Simulation summary

ScNa₃F₆ in Fm3̄m, #225 | DD-PBE0 | theoretical band gap 11.42 eV
ZnCa₂Sb₂ in C2/m, #12 | rVV10 | theoretical band gap 0.00 eV